DFT results

Task: estimate the HISS result for the (001) surface of Nb$_{4}$SbSe$_{8}$ (space group F$\bar{4}$3m) (15.8 Å thick film).
Answer: density of states within about 0.2 eV of the Fermi level 0.249 states/eV per atom

Q: What does DFT-r2SCAN give for the (11$\bar{2}$0) surface of IrCo$_{4}$Ag$_{3}$ (space group P3m1) (6.7 Å thick film)?
A: The magnetic moment is 1.05 μB/atom.

Q: What does SevenNet-0 (machine-learned potential) give for neutral V$_{Y}$ in Y$_{2}$PdGe$_{2}$ (space group P4/mbm) (30-site supercell, all Δμ = 0 relative to the elemental phases)?
A: The formation energy is 2.85 eV.

Q: What does DFT-HSE06 give for the (010) surface of V4NiGa (space group Cmmm) (12.4 Å film)?
A: The calculated band gap is 0.00 eV.

Task: estimate the MACE-MPA-0 (machine-learned potential) result for Mn$_{Ni}$ (5-fold site) in La$_{2}$Ni$_{3}$ZnSi$_{4}$ (space group C222) (1 of 9 replaced).
Answer: substitution energy 0.84 eV

Task: estimate the r²SCAN+SOC result for titanium arsenide (space group P2$_{1}$3) (remark: doubtful: it includes the strain energy of another functional's geometry).
Answer: formation energy -0.92 eV/atom
Measurements on TiAs (P63/mmc) find a formation enthalpy of -35.8 kcal/mol (298 K).

Q: What does SevenNet-0 (machine-learned potential) give for the (001) surface of gamma-manganese dioxide (space group C2/m) (19.6 Å thick film) (remark: not the ground state)?
A: The surface energy is 0.55 J/m2.

Task: estimate the DD-r²SCANH result for neutral Kr$_{i}$ in NaZnP (space group P6$_{3}$/mmc) (supercell of 24 atoms).
Answer: calculated widest gap near the Fermi level 1.947 eV and calculated gap between filled and empty levels 1.947 eV

Task: estimate the r²SCAN+rVV10 result for a sheet of CdGeBr4 (space group C2/m) (1 layer).
Answer: formation energy -0.94 eV/atom

Task: estimate the PET-OMAD-S (machine-learned potential) result for Sb-site Ge (Ge(Sb)) (site 4 of 6) in a sheet of Sb2SSeTe (substitution level 1/18).
Answer: substitution energy 0.12 eV

Q: What does PET-OMat-S (machine-learned potential) give for Pt$_{4}$Pd$_{5}$Ge$_{4}$ (space group I4/m) (remark: without LO-TO splitting)?
A: The highest zone-center phonon is 217 cm-1.

Task: estimate the r²SCAN+D3(BJ)+SOC result for neutral V$_{Ir}$ (12-fold site) in YIr$_{6}$Ge$_{3}$Si (space group P$\bar{6}$m2) (supercell of 33 atoms).
Answer: density of states within about 0.4 eV of the Fermi level 0.350 states/eV per atom

Q: What does PET-OMat-S+D3(BJ) (machine-learned potential) give for neutral Br$_{La}$ in La$_{2}$GeBr$_{2}$ (space group P$\bar{3}$m1) (35-site supercell, all Δμ = 0 relative to the elemental phases)?
A: The formation energy is 2.56 eV.

Q: What does DFT-r2SCAN give for neutral V$_{Cr}$ in RbLiCrO$_{4}$ (space group P31c) (supercell of 42 atoms)?
A: The mean outward shift of the defect site's first shell of neighbours is -0.456 Å and the largest shift of a host atom is 0.915 Å.

Q: What does DFT-PBEsol give for a neutral Y vacancy in a sheet of YBr3 (32-atom cell)?
A: The electron affinity is 6.10 eV.

Task: estimate the r²SCAN+D3(BJ) result for CdSn$_{2}$I$_{6}$ (space group C2/m).
Answer: hole mass (harmonic mean over directions) 0.733 m_e